Simulation summary

YZr3 (space group Pm-3m, #221) / revPBE / theoretical electronic band gap 0.0 eV